First-principles data

DFT (PBEsol) gives Zr6Cu2PN [C2/m] an aggregate compressional wave velocity VP of 5.593 km s⁻¹, a transverse elastic wave velocity in the polycrystal of 2.913 km s⁻¹ and a θD from elastic constants of 373.5 K.

DFT (PBEsol) gives a (100) slab of ordered Mg0.4Cd0.6S [Imm2] (film thickness 8.1 Å) an ionisation energy of 6.2 eV.

r2SCAN+rVV10 gives a neutral Se vacancy (site 5 of 6) in TaMo3Se6Te2 [P1] (24-atom cell) a mean radial shift ⟨Δr⟩ of the defect's first neighbours (negative if inward) of -0.153 Å and a greatest distance moved by any host atom of 0.202 Å.

HSE06 hybrid DFT predicts that ordered ZrIrSi0.5Ge0.5 [Pmn2_1] has an atomic volume of 16 Å3/atom.

r2SCAN+SOC gives an ultrathin sheet of Hf3TaSe8 [P2/m] (number of layers: 1) (remark: doubtful: it includes the strain energy of another functional's geometry) a formation enthalpy of -1.3 eV per atom.

rev-vdW-DF2 predicts that ordered Hf0.5Ti0.5SSe [C2/m] has a DOS near EF (about ±0.4 eV) of 0.345 states/eV per atom.

AM05 predicts that a Bi_Mo center (next to 6 Se) in a sheet of NbMo2Se4Te2 (1 in every 6 substituted) (remark: doubtful: it includes the strain energy of another functional's geometry) has a substitution energy of 3.1 eV.

DFT (PBEsol) predicts that Ba3BiO [R-3m] has a DOS near EF (about ±0.4 eV) of 0.521 states/eV per atom.

DFT (PBEsol) predicts that a (110) slab of Cs2TlMnCl6 (≈8-Å-thick layer with the outermost Cl substituted by I, indices in the ordered crystal's lattice basis) has a net magnetization of 0.4 Bohr magnetons per atom.

r2SCAN meta-GGA predicts that a neutral v_Si center (site 3 of 3) in La2Rh3GaSi4 [P-4m2] (cell size N_atoms = 30) has a mean radial shift ⟨Δr⟩ of the defect's first neighbours (negative if inward) of -0.026 Å and a greatest distance moved by any host atom of 0.562 Å.

DFT-LDA predicts that Y6P5As [C2/m] has a DOS near EF (about ±0.4 eV) of 0.113 states/eV per atom.

r2SCAN+rVV10 gives Al5GaTe6 [Cm] a formation enthalpy of -0.4 eV per atom.